crystal	space group	functional	result
ScZrN2	P-3m1	anisotropic Eliashberg theory in r2SCAN	superconducting transition temperature from anisotropic Eliashberg theory with the r2SCAN functional 7.9 K
NbAgS2	P6_3/mmc, #194	DFT-HSE06	computed band-gap energy 0.1 eV
Ca6CBi2	Fm-3m, #225	DFT-r2SCAN	shear modulus G 30 GPa; Young's modulus E 70 GPa
DyCu2Si2	I4/mmm	linear response in r2SCAN	λ_ep (r2SCAN) 0.23